formula	symmetry	system	theory	remark	result
monoclinic GeSn2N4	#11	-	PBEsol	-	average of the 4 shortest interatomic distances from the Sn site 2.027 Å
orthorhombic InNi2ZrCd	#65	uniaxially strained by +1% along [001], zero transverse strain	r2SCAN	-	DOS near E_F (about ±0.2 eV) 0.567 states/eV per atom
orthorhombic Ti3HfSi8	#44	under +1.5% shear between [001] and [010]	PBE	-	DOS near E_F (about ±0.4 eV) 0.291 states/eV per atom; energy relative to the unstrained structure 1.234 meV atom⁻¹; stress in shear 1.751 GPa
rutile-type MnF2	-	ε_biax = +3.6% in the (001) plane, all other strains zero	SCAN	not the ground state	magnetic moment per atom 1.67 μB per atom
hexagonal Mg4SeTe3	#187	at the lattice parameters of Mn4SeTe3	PBEsol	-	average distance from each atom to its closest neighbor 2.710 Å; average of the 8 shortest interatomic distances from the Mg site 2.749 Å
tetragonal TiHfSrBaO6	#131	-	PBEsol	-	volume per atom 13.1 Å3/atom
rhombohedral BiLiO3	#167	-	SevenNet-l3i5 (machine-learned potential)	without LO-TO splitting	highest optical phonon frequency at Γ 603 cm⁻¹
tetragonal Ge5SiN8	#82	under +2.25% shear between [100] and [001]	PBE	-	ε(0) 11.7
tetragonal Ni3Co3Fe2	#115	-1% isotropic strain within the (001) plane	MEAM (force field)	-	energy relative to the unstrained structure 1.936 meV atom⁻¹; ⟨σ_∥⟩ (tension positive) -2.801 GPa
hexagonal AlInZn2O5	#194	-	r2SCAN	-	ΔE_f -2.14 eV/atom
Sc3GaN4	R-3m	-	PBE	-	average electron effective mass 0.35 m₀
Co3NiCu3Ag	P-6m2	-	LAK	-	calculated E_g 0.00 eV
rhombohedral Fe3TeO6	#148	-	CHGNet 0.3.0 (machine-learned potential)	not the ground state; doubtful: it relaxed to a cell whose proportions differ from the given one's by over 8%; without LO-TO splitting	highest optical phonon frequency at Γ 580 cm⁻¹
Ti2Ta2Co5Ni	P4mm	+2% uniaxial strain along [001], other dimensions held	PBEsol	-	DOS near E_F (about ±0.2 eV) 1.139 states/eV per atom; spin polarisation near the Fermi level -2.39 %; maximum spin magnetic moment on a single atom 1.070 μB; σ (uniaxial, tension positive) 5.464 GPa
rhombohedral Ag2NiRu	#160	at the lattice parameters of RuNiCu2	PBE	-	average distance from each atom to its closest neighbor 2.482 Å; average of the 12 shortest interatomic distances from the Ag site 2.634 Å
tetragonal PbAl2Mn2Si	#99	-	LDA	-	DOS near E_F (about ±0.2 eV) 0.799 states/eV per atom; spin polarisation near the Fermi level -60.13 %; maximum spin magnetic moment on a single atom 1.389 μB
trigonal WZrSnSe6	#156	-	PBE	-	calculated E_g 0.00 eV
rhombohedral CuPb2O2Br	#166	-	PBEsol	without LO-TO splitting	highest optical phonon frequency at Γ 638 cm⁻¹
orthorhombic ZnMgO2	#25	-	PBEsol	-	Voigt–Reuss–Hill shear modulus 42.41 GPa; VRH-averaged elastic modulus E 115.0 GPa
rhombohedral FeScO3	#148	-	PBE	-	magnetic moment per atom 0.00 μB per atom
tetragonal BaO2	-	-	WC	-	calculated direct band gap 2.040 eV
orthorhombic CaI2	#58	-	PET-OMAD-S (machine-learned potential)	-	bulk modulus 18 GPa
cubic RuCaO3	#221	-	r2SCAN	-	DOS near E_F (about ±0.2 eV) 0.227 states/eV per atom; spin polarisation near the Fermi level -67.12 %; maximum spin magnetic moment on a single atom 1.478 μB
monoclinic Se	#12	-	LDA	doubtful	DOS near E_F (about ±0.2 eV) 0.210 states/eV per atom
monoclinic Al3ScO6	#6	-	GW (G0W0@PBE)	-	calculated direct band gap 5.726 eV
rhombohedral NiPSe3	#146	-0.75% isotropic strain within the (0001) plane	rev-vdW-DF2	doubtful: the gap is so narrow that the bands may be inverted	harmonic mean of the directional hole effective masses 0.841 m₀
half-Heusler SnNiHf	-	uniaxially strained by -4.5% along [111], zero transverse strain	PBE	-	lowest optical phonon frequency at Γ (imaginary shown as negative) 177.1 cm⁻¹
rhombohedral Tl3AsS3	#160	under +6.75% shear between [0001] and [11-20]	PBEsol	doubtful	ε(0) 25.5
monoclinic GeSiN2O	#9	Cc-ordered, unlike-pair fraction 43%	HSE06+D3(BJ)	-	calculated E_g 5.35 eV
rhombohedral GaInSeTe	#160	+0.5% isotropic strain within the (0001) plane	PBE+D3(BJ)	-	a 4.069 Å; cell length c 24.73 Å; density 5.495 g/cm3; average distance from each atom to its closest neighbor 2.644 Å; shortest Te–neighbor distance in the first coordination shell 2.804 Å; longest Te–neighbour distance in the first coordination sphere 2.804 Å
monoclinic NbTi5C3N3	#8	uniaxial [100] strain of -2.4%	BLYP	-	DOS near E_F (about ±0.4 eV) 0.347 states/eV per atom
trigonal Bi2Mg2Ca	#164	at the lattice parameters of CaMg2Sb2	PBE	-	stiffness matrix element C33 71.11 GPa; stiffness matrix element C44 28.29 GPa; isotropic Poisson ratio (VRH) 0.264; isotropic aggregate V_P 3.675 km/s; S-wave velocity of the polycrystalline material 2.081 km/s; elastic-constant Debye temperature T_D 224.5 K